First-principles data

## CoNi7Si8 (space group P-1, No. 2)
r²SCAN, harmonic results
maximum phonon energy ħω_max (r²SCAN): 423 cm⁻¹
min. cell-doubling phonon freq. (r2SCAN, imaginary as negative): 80 cm⁻¹
r2SCAN upper-to-lower edge frequency ratio of the lowest phonon band gap (1 if no gap): 1.00

## Li5Sr2Mg2O2F9 (space group P21/m, No. 11)
r²SCAN, harmonic results
maximum phonon energy ħω_max (r²SCAN): 730 cm⁻¹
min. cell-doubling phonon freq. (r2SCAN, imaginary as negative): 12 cm⁻¹
r2SCAN first phonon gap ω_top/ω_bottom (no gap = 1): 1
harmonic vibrational heat capacity per unit volume at 298 K calculated with r2SCAN: 3.1 MJ/(m³·K)

## Co5Be3GeSi (space group R3m, No. 160)
r²SCAN, harmonic results
maximum phonon energy ħω_max (r²SCAN): 512 cm⁻¹
min. cell-doubling phonon freq. (r2SCAN, imaginary as negative): 41 cm⁻¹
r2SCAN first phonon gap ω_top/ω_bottom (no gap = 1): 1.15
harmonic vibrational heat capacity per unit volume at 298 K calculated with r2SCAN: 3.55 MJ/(m³·K)

## Fe2Co7Al2B8 (space group Imm2, No. 44)
r²SCAN, harmonic results
maximum phonon energy ħω_max (r²SCAN): 825 cm⁻¹
min. cell-doubling phonon freq. (r2SCAN, imaginary as negative): 37 cm⁻¹
r2SCAN first phonon gap ω_top/ω_bottom (no gap = 1): 1.08
harmonic vibrational heat capacity per unit volume at 298 K calculated with r2SCAN: 3.6 MJ/(m³·K)